Computed values

HISS predicts that a carbon substitutional on oxygen neighboring hydrogen in an interstitial position ($\mathrm{C_{O}}$–$\mathrm{H_{i}}$) in monoclinic HfO$_2$ (O site with 3 Hf ligands, mean bond length 2.08 Å, net spin moment 1 μB when the charge is +2 and 0 μB when it is +1) (remark: it has rearranged away from the named sites; one charge is never the lowest (negative U); this method missed its lab check) has a (2+/+) charge transition level above the VBM of 3.04 eV and a (2+/+) charge transition level below the CBM of 3.53 eV.

DFT-r2SCAN gives iron in an interstitial position ($\mathrm{Fe_{i}}$) in 4H-SiC in P6$_3$mc (spin magnetic moments of 3 and 2 μB in charge states +1 and 0, respectively, metastable in charge state 0) (remark: this method missed its lab check) a (+/0) charge transition level above the VBM of 1.47 eV and a (+/0) charge transition level below the CBM of 1.14 eV.

DFT-r2SCAN gives a palladium substitutional on silicon (PdSi) in beta-Si$_3$N$_4$ (total magnetization (μB): 2 for q = 0, 3 for q = -1) (remark: the spin is unsure; this method missed its lab check) a (0/−) charge transition level above the VBM of 1.07 eV and a (0/−) charge transition level below the CBM of 3.92 eV.

DFT-HSE06 predicts that Nb on Si's site in alpha-quartz SiO2 in P3221 (in its lowest form at each charge) (remark: not checked against measurements) has a (0/−) charge transition level above the VBM of 6.70 eV, a pressure coefficient of the (0/-1) charge transition level with respect to the valence band edge of 30 meV/GPa and a d[E$_C$ − ε(0/-1)]/dP of 75 meV/GPa.

dielectric-dependent range-separated hybrid r2SCAN gives a vacancy of As in free-standing monolayer arsenene (buckled honeycomb) (remark: depends on the cell's size; such values missed their lab check) a (+/0) charge transition level above the VBM of 0.51 eV, a (+/0) charge transition level below the CBM of 2.57 eV and a vacuum-aligned ε(+1/0) of -5.78 eV.

dielectric-dependent range-separated hybrid r2SCAN predicts that Re_W point defect in suspended monolayer 2H-WTe$_2$ (remark: such values missed their lab check) has a (+/0) charge transition level above the VBM of 0.98 eV, a (+/0) charge transition level below the CBM of 0.92 eV, a vacuum-aligned ε(+1/0) of -4.22 eV, a (0/−) charge transition level above the VBM of 1.59 eV, a (0/−) charge transition level below the CBM of 0.31 eV and a vacuum-aligned ε(0/-1) of -3.61 eV.

r2SCAN with HSE06 band edges predicts that a carbon substitutional on oxygen (CO) in β-Ga$_2$O$_3$ in C2/m (4i Wyckoff site, 3 Ga neighbours, mean distance 1.87 Å) (remark: an unsure finite-size correction; a charge may not be stable; the host's gap may be too narrow) has a (4+/3+) charge transition level above the VBM of 1.76 eV and a (4+/3+) charge transition level below the CBM of 2.44 eV.

DD-r2SCAN predicts that a copper substitutional on hafnium (CuHf) in ordered Hf$_{0.5}$Zr$_{0.5}$O$_2$ in Pc (total magnetization (μB): 1 for q = -2, 0 for q = -3) has a (2−/3−) charge transition level above the VBM of 4.53 eV and a (2−/3−) charge transition level below the CBM of 1.80 eV.

DFT-HSE06 predicts that Ta on Ge's site in rutile GeO2 in P42/mnm (remark: spin-orbit coupling matters here, and is left out; less sure for a partly filled d or f shell; the host's gap may be too narrow; this method missed its lab check) has a (+/0) charge transition level above the VBM of 3.65 eV and a (+/0) charge transition level below the CBM of 0.16 eV.

r2SCAN with HSE06 band edges + a hydrogenic model with r2SCAN's band mass predicts that Ga on Cd's site in zinc-blende CdS in F-43m (remark: this method missed its lab check) has a (+/0) charge transition level above the VBM of 2.08 eV and a (+/0) charge transition level below the CBM of 0.03 eV. In the lab, CdS (P63mc) shows a defect level below the conduction band of 33.1 meV (for Ga, donor).

rev-vdW-DF2 predicts that (N_S–V_S) pair, both in one S plane, in free-standing trigonal-prismatic (2H) monolayer WS$_2$ (remark: such values missed their lab check) has a (+/0) charge transition level above the VBM of -0.19 eV, a (+/0) charge transition level below the CBM of 2.05 eV, a vacuum-aligned ε(+1/0) of -6.12 eV, a (0/−) charge transition level above the VBM of 0.73 eV, a (0/−) charge transition level below the CBM of 1.14 eV and a vacuum-aligned ε(0/-1) of -5.20 eV.

rev-vdW-DF2 gives Sn on Hf's site in free-standing monolayer 1T-HfSe2 (remark: such values missed their lab check) a (0/−) charge transition level above the VBM of 0.37 eV, a (0/−) charge transition level below the CBM of 0.20 eV, a vacuum-aligned ε(0/-1) of -5.32 eV, a (−/2−) charge transition level above the VBM of 0.70 eV, a (−/2−) charge transition level below the CBM of -0.13 eV and a vacuum-aligned ε(-1/-2) of -4.99 eV.

r2SCAN with HSE06 band edges gives Ni on Be's site in wurtzite BeO in P63mc (remark: less sure for a partly filled d or f shell; the host's gap may be too narrow; this method missed its lab check) a (+/0) charge transition level above the VBM of 2.45 eV, a (+/0) charge transition level below the CBM of 7.11 eV, a (0/−) charge transition level above the VBM of 5.73 eV, a (0/−) charge transition level below the CBM of 3.84 eV, a (−/2−) charge transition level above the VBM of 7.82 eV and a (−/2−) charge transition level below the CBM of 1.75 eV.

rev-vdW-DF2 predicts that Ti_Mo point defect in suspended monolayer 2H-MoS$_2$ (remark: such values missed their lab check) has a (+/0) charge transition level above the VBM of -0.22 eV, a (+/0) charge transition level below the CBM of 1.95 eV, a vacuum-aligned ε(+1/0) of -6.38 eV, a (0/−) charge transition level above the VBM of 0.66 eV, a (0/−) charge transition level below the CBM of 1.06 eV and a vacuum-aligned ε(0/-1) of -5.50 eV.

DFT-HSE06 gives free-standing 1T-PtSe$_2$ monolayer with an Co interstitial inside the layer (remark: the same atoms are lower as another defect; a charge is only barely stable; such values missed their lab check) a (+/0) charge transition level above the VBM of 0.03 eV, a (+/0) charge transition level below the CBM of 1.95 eV and a vacuum-aligned ε(+1/0) of -6.11 eV.

DFT-HSE06 predicts that interstitial oxygen neighboring interstitial oxygen ($\mathrm{O_{i}}$–$\mathrm{O_{i}}$) in InGaZnO$_4$ in P2/m (cation-ordered cell, minimum-energy defect configuration for every charge state) (remark: the pair may not be bound; not checked against measurements) has a (0/2−) charge transition level above the VBM of 2.51 eV, a pressure coefficient of the (0/-2) charge transition level with respect to the valence band edge of -10 meV/GPa and a d[E$_C$ − ε(0/-2)]/dP of 33 meV/GPa.